Computed values

crystal  case  method  remark  Fermi contact term of the ⁶⁹Ga nucleus [MHz]  smallest-magnitude principal component of the ⁶⁹Ga HFC tensor [MHz]  intermediate-magnitude ⁶⁹Ga A-tensor principal component [MHz]  gallium-69 principal hyperfine parameter A of largest magnitude [MHz]
a-InGaZnO4 (cooling rate 270 K/ps)  Ga atom (neighbours O at 1.80, 1.83 and 1.90 Å; nearest metal In at 2.95 Å; 1.83 Å from the defect) with the most spin in its sphere at an O vacancy (charge +1; the missing O was bonded to 2 In and 1 Ga; nearest metals Ga at 1.8 Å, In at 2.0 Å, In at 2.5 Å, Ga at 3.5 Å and In at 3.5 Å)  LAK on r2SCAN geometries  not checked against measurements; a learned potential made the glass; the isotropic part lacks core polarization; this form is never the stable one in HSE06  2227  2151  2153  2376
Ga2O3 in the amorphous phase  Ga atom (neighbours O at 1.90, 1.93, 1.94, 1.94, 2.05 and 2.16 Å; nearest metal Ga at 2.99 Å; 4.32 Å from the defect) at an O vacancy (charge +1; the missing O was bonded to 3 Ga; nearest metals Ga at 1.9 Å, Ga at 2.3 Å, Ga at 2.9 Å, Ga at 3.2 Å and Ga at 3.5 Å)  HSE06 on r2SCAN geometries  not checked against measurements; a learned potential made the glass; this method's Ga and In couplings were 30 to 70% too small in two measured radicals; the isotropic part lacks core polarization; this form is never the stable one in HSE06  23.4  23.0  23.1  24.2